First-principles data

We ran harmonic transition-state theory on rev-vdW-DF2 on CH2C(CH2)O* dissociation to CH2C(CH)O* + H* at the (10-15) surface of ruthenium (remark: this method missed its lab check on barriers) and found that its log10(k1/s⁻¹), forward step, T = 200 °C is 7.8, its log10(k1/s⁻¹), forward step, T = 300 °C is 8.7, its log10(k1/s⁻¹), forward step, T = 400 °C is 9.4 and its log10 of the reverse rate constant in s⁻¹ at 300 °C, per site at unit coverages is 5.4.
We ran harmonic transition-state theory on r²SCAN+rVV10//rev-vdW-DF2 on the HI* + F* -> HF* + I* step on the Mo(110) slab (remark: the same calculation in rev-vdW-DF2 missed its lab check on barriers) and found that its log10 k_fwd (s⁻¹ per site, unit coverages) at 200 °C is 12.0, its log10 k_fwd (s⁻¹ per site, unit coverages) at 300 °C is 12.1, its log10 k_fwd (s⁻¹ per site, unit coverages) at 400 °C is 12.2 and its log10 of the reverse rate constant in s⁻¹ at 300 °C, per site at unit coverages is 4.9.